Formula; Symmetry; Case; Functional; Remark; Result
SnNi2Zr2; P4_2/mnm, #136; -; HSE06 hybrid DFT; -; density of states within about 0.4 eV of the Fermi level 0.384 states/eV per atom
Pt2Fe2Zr4Sb3As; C2, #5; -; r2SCAN meta-GGA; -; energy of mixing from Zr2FePtSb2 and Zr2FePtAs2 in the I-42d structure 15.19 meV/atom
Al5Ba3; P6_3/mmc, #194; Al-site Ga (3-fold site), 1/20 substitution; r2SCAN meta-GGA; -; density of states within about 0.4 eV of the Fermi level 0.424 states/eV per atom
Ni3PdPt2Fe2; P4mm, #99; Ni-site Zn (next to 4 Fe, 6 Ni and 2 Pd), 1/12 substitution; r2SCAN meta-GGA; -; "lattice constant a 3.782 Å; lattice constant c 7.226 Å; mean distance from the doped site to its 12 nearest neighbours 2.609 Å; change in volume per atom 0.677 %"
Al3Ba2; P-1, #2; Al-site Sn (site 1 of 2), 1/18 substitution; DFT (PBEsol); -; density of states within about 0.4 eV of the Fermi level 0.620 states/eV per atom
NiZnAs; P4/nmm; -; SevenNet-l3i5 (machine-learned potential); -; volume 14.8 Å³ per atom
Co6BSnPb; F-43m, #216; -; DFT (PBEsol); -; net magnetic moment 0.31 μB per atom
NbO; Pm-3m; Mg substituting for Nb, 1 in 12; r2SCAN+rVV10; -; substitution energy 0.29 eV
Co5FeTi7; Cm, #8; -; DFT (PBEsol); -; "mean distance from Co to its 12 nearest neighbours 2.581 Å; mean distance from Fe to its 12 nearest neighbours 2.578 Å"
RbKSe5; Cm; (010) surface, 16.8 Å film; DFT (PBEsol); -; ionization potential 4.46 eV
GaPd2RhSc4(10-10); R-3m, #166; 5.3 Å thick film; r2SCAN meta-GGA; -; density of states within about 0.2 eV of the Fermi level 0.748 states/eV per atom
Al5CoTaTi3; P4mm, #99; -; DFT (PBEsol); -; density of states within about 0.4 eV of the Fermi level 0.717 states/eV per atom
Ga4PSb3; P-43m, #215; -; DFT (PBEsol); -; "Poisson's ratio (Hill average) 0.253; Vickers hardness (empirical estimate) 5.153 GPa; longitudinal speed of sound in a polycrystal 4.392 km/s; transverse speed of sound in a polycrystal 2.527 km/s; elastic Debye temperature 281.2 K"
VRb2As2; Ibam, #72; vanadium-site Nb, 1/6 substitution; r2SCAN meta-GGA; -; "lattice constant a 7.525 Å; lattice constant b 13.94 Å; lattice constant c 6.334 Å; mean distance from the doped site to its 4 nearest neighbours 2.493 Å; change in volume per atom 1.178 %"
MgLaGa2Al; I-4m2; (100) surface, 10.8 Å film; r2SCAN meta-GGA; doubtful; density of states within about 0.2 eV of the Fermi level 0.351 states/eV per atom
Sn2Ag4Ba3; C2/m, #12; -; HISS; -; density of states within about 0.2 eV of the Fermi level 0.436 states/eV per atom